Calculated properties

HfSSe in P$\bar{3}$m1 | DFT-LDA | enthalpy of formation -1.52 eV atom⁻¹
InGaPBi in Cc | LC-ωPBE | volume per atom 26.4 Å^3/atom
TaRu$_3$Co$_2$ in P$\bar{6}$m2 | DFT (PBEsol) | lowest zone-center optical phonon frequency (negative if imaginary) 50.05 cm⁻¹
Pt$_2$InF$_8$ in C2/m, +1% (010) biaxial strain | r2SCAN+SOC | DOS within ~0.4 eV of E$_F$ 0.218 states/eV per atom